crystal  symmetry  system  theory  cell volume per atom [Å³/atom]
tetragonal Na2BaNI  P4/mmm, tetragonal  -  r2SCAN  26.9
monoclinic Ga6PAs5  Cm, monoclinic  -  PBEsol  22.2
hexagonal In2SeS  P-6m2, hexagonal  -  PET-OMat-S+D3(BJ) (machine-learned potential)  27.9
cubic Ti2AlO4  Fd-3m, cubic  at 9 GPa  GFN1-xTB (tight binding)  8.9